DFT results

According to r²SCAN, Pt5Ag2Zn [I4/mmm] has a L* (CIELAB colour) of 85, a CIELAB a* of 0.00, a CIELAB b* of 1 and a C* (CIELAB color) of 1.

According to r²SCAN, Ge2Hf2Ni4ScSi2 [Immm] has a L* (CIELAB colour) of 75, a CIELAB a* of 1, a CIELAB b* of -1 and a C* (CIELAB color) of 1.

At the r²SCAN level, CuSnP2 [I-42d] shows a L* (CIELAB colour) of 56, a CIELAB a* of -6, a CIELAB b* of -9 and a C* (CIELAB color) of 11.

According to r2SCAN+rVV10, WMo3Te2Se4S2 [P3m1] has a L* (CIELAB colour) of 72, a CIELAB a* of -1, a CIELAB b* of -2 and a C* (CIELAB color) of 2.